DFT results

Crystal & Space group & Functional & Lattice parameter a [Å] & Lattice parameter c [Å] & Crystal density [g/cc] & Mean nearest-neighbor separation [Å] \\
\hline
Ru4Ir & P-3m1 & DFT (PBE) & 2.728 & 21.59 & 14.24 & 2.658 \\